SrAg₂Se₂ (No. 139) was studied in DFT-LDA, where its mean electron mass equals 0.08 electron masses. KNa₄F₅ (No. 166) was studied in r²SCAN, where its mean electron mass equals 0.56 electron masses. CsLiAg₂Br₄ (No. 23) was studied in r²SCAN, where its mean electron mass equals 0.50 electron masses. CuSbS₄ (No. 15) was studied in r2SCAN+D4 (remark: doubtful), where its mean electron mass equals 0.85 electron masses. Within r2SCAN+D4+SOC, HgMg₃SeTe₃ (No. 38) is found to have a mean electron mass of 0.14 electron masses. barium pyrovanadate (No. 12) was studied in GGA-PBEsol (remark: doubtful), where its mean electron mass equals 2.29 electron masses. Sc2CS (I-42d) was studied in GGA-PBEsol, where its mean electron mass equals 0.42 electron masses. CsPbAlCl6 (P312) was studied in GGA-PBEsol, where its mean electron mass equals 1.18 electron masses. Within TASK, MgAl₂Se₄ (No. 97) is found to have a mean electron mass of 0.25 electron masses. Cd₂Mg₄S₅Se (No. 160) was studied in vdW-DF3-opt1, where its mean electron mass equals 0.21 electron masses. SrCuO₆I (No. 149) was studied in PBEsol+SOC, where its mean electron mass equals 2.13 electron masses. Within r2SCAN+SOC, Na2RbPS4 (I-42m) is found to have a mean electron mass of 0.74 electron masses. Within r²SCAN, Sr₂SnO₃Se (No. 40) is found to have a mean electron mass of 0.36 electron masses. Within HSE, Na₃WO₃F₃ (No. 146) is found to have a mean electron mass of 2.30 electron masses. BaZrSiO5 (C2/c) was studied in r²SCAN, where its mean electron mass equals 1.18 electron masses. Within BEEF-vdW, BaIn₂Se₄ (No. 97) is found to have a mean electron mass of 0.24 electron masses.